## gaseous CH2=C=O⁺, doublet, cation of: ketene
ωB97X-D3(BJ) results
total Hirshfeld charge of the CH2 moiety: 0.49 e
Hirshfeld partial charge on the carbon bearing no hydrogen: 0.42 e
stockholder (Hirshfeld) charge on O: 0.09 e
Hirshfeld spin density on the CH2 group: 0.68
Hirshfeld spin population on the C atom not bonded to H: 0.12
spin population (Hirshfeld) of the oxygen atom: 0.20

## gaseous CH2NH2⁺, singlet, cation of: aminomethyl radical
ωB97X-D3(BJ) results
total Hirshfeld charge of the CH2 moiety: 0.52 e
total Hirshfeld charge of the NH2 moiety: 0.48 e

## gaseous CF2=CFCH=CH2⁺, doublet, cation of: 1,1,2-trifluoro-1,3-butadiene
ωB97X-D3(BJ) results
total Hirshfeld charge of the CH2 moiety: 0.32 e
total Hirshfeld charge of the CH moiety: 0.10 e
algebraically smallest Hirshfeld (stockholder) charge on an individual C atom not attached to H: 0.12 e
highest Hirshfeld atomic charge of any C without C–H bonds: 0.30 e
lowest F Hirshfeld atomic charge: 0.03 e
highest Hirshfeld charge on any F atom: 0.07 e

## gaseous C2H3Cl⁺, doublet, cation of: chloroethylene
ωB97X-D3(BJ) results
total Hirshfeld charge of the CH2 moiety: 0.41 e
total Hirshfeld charge of the CH moiety: 0.26 e
stockholder (Hirshfeld) charge on Cl: 0.33 e
Hirshfeld spin density on the CH2 group: 0.49
Hirshfeld spin density on the CH group: 0.22
spin population (Hirshfeld) of the chlorine atom: 0.29

## gaseous CHF2CH2, name: 2,2-difluoroethyl radical
ωB97X-D3(BJ) results
total Hirshfeld charge of the CH2 moiety: 0.05 e
total Hirshfeld charge of the CH moiety: 0.16 e
lowest F Hirshfeld atomic charge: -0.11 e
highest Hirshfeld charge on any F atom: -0.10 e
Hirshfeld spin density on the CH2 group: 0.85
Hirshfeld spin density on the CH group: 0.08

## gaseous CF3CF=CH2⁻, doublet, anion of: 2,3,3,3-tetrafluoropropene
ωB97X-D3(BJ) results
remark: the ion is at best metastable
total Hirshfeld charge of the CH2 moiety: -0.35 e
algebraically smallest Hirshfeld (stockholder) charge on an individual C atom not attached to H: -0.20 e
highest Hirshfeld atomic charge of any C without C–H bonds: 0.14 e
lowest F Hirshfeld atomic charge: -0.17 e
highest Hirshfeld charge on any F atom: -0.11 e
Hirshfeld spin density on the CH2 group: 0.50

## gaseous CH2Ph, name: benzyl radical
ωB97X-D3(BJ) results
total Hirshfeld charge of the CH2 moiety: 0.01 e
Hirshfeld partial charge on the carbon bearing no hydrogen: -0.03 e
lowest net Hirshfeld charge on any CH fragment: 0.00 e
max. signed Hirshfeld charge on one CH group: 0.01 e
Hirshfeld spin density on the CH2 group: 0.62
Hirshfeld spin population on the C atom not bonded to H: -0.03